Calculated properties

Experiment gives Ge2Sb2Te5 (P-3m1) a formation enthalpy of -96.16 kJ/mol, or -0.1107 eV/atom (layered tetradymite-like, 298 K, silver-saturated, extrapolated from 455-505 K, EMF of galvanic cells). With r²SCAN+D4, we obtain for trigonal GST-225 a formation energy from the elements of -0.1 eV per atom.
Calculations on K₃Se₂Cl (P6̄2m, #189) with HSEsol yield a formation energy from the elements of -1.3 eV per atom.
With DFT-r2SCAN, we obtain for Rb₂TcBr₆ (Fm3̄m, #225) a formation energy from the elements of -1.3 eV per atom.
With r²SCAN+U, we obtain for MoF3 (Pm-3m) a formation energy from the elements of -2.8 eV per atom.
Calculations on KNb(AsO₄)₂ (C2/m, #12) with r²SCAN+rVV10 yield a formation energy from the elements of -2.0 eV per atom.
With r²SCAN+rVV10, we obtain for Ni2TaGa (Fm-3m) a formation energy from the elements of -0.4 eV per atom.
With r²SCAN+rVV10, we obtain for Cs₃Rb₂Br₂Cl₃ (I4/mmm, #139) a formation energy from the elements of -2.2 eV per atom.
Calculations on PbSn3 (P-6m2) with DFT-PBEsol yield a formation energy from the elements of 0.1 eV per atom.
Calculations on Mg₃NbB₆ (R3m, #160) with DFT-r2SCAN yield a formation energy from the elements of -0.4 eV per atom.
Calculations on CaNiRhP₂ (I4/mmm, #139) with DFT-r2SCAN yield a formation energy from the elements of -1.0 eV per atom.
With r²SCANh, we obtain for CsNaCdTe2 (Cccm) a formation energy from the elements of -1.1 eV per atom.
With optB86b-vdW, we obtain for IrTeBr (P2₁3, #198) a formation energy from the elements of 0.1 eV per atom.